crystal, system, method, remark, "Rice-Wang embrittlement energy per solute atom, signed negative for embrittlers and positive for cohesion enhancers, solute at its lowest-energy site on either fracture surface [eV]"
H solute at the Σ9(221)[1-10] STGB in bcc Mo, solute coverage of one atom per 0.89 nm², PBEsol, only its sign in r2SCAN was checked against measurements, -0.41